compound  space group  system  functional  remark  relative energy taking the Cm atomic ordering with 56% unlike-species pairs as zero [meV per atom]
MgZnO2  Cm  Cm order with 50% unlike pairs  TPSS  doubtful: it includes the strain energy of another functional's geometry  0.348